r2SCAN with half a core hole run on low-density amorphous InGaZnO4 (5.53 g/cm³), O atom (neighbours Ga at 1.83 Å (which has 4 O), Zn at 2.05 Å (5 O), Zn at 2.20 Å (5 O), In at 2.27 Å (6 O); 3.55 Å from the defect) at an O vacancy (charge +2; the missing O was bonded to 1 In, 2 Ga and 1 Zn; nearest metals In at 2.4 Å, Ga at 2.5 Å, Zn at 2.5 Å, Ga at 2.7 Å and Ga at 3.3 Å) (remark: such values missed their lab check; a learned potential made the glass) finished: shift of the onset of the O K-edge absorption (relative to the same atom without the defect) = 0.02 eV, shift of the centroid of the O K-edge absorption (relative to the same atom without the defect) = 0.02 eV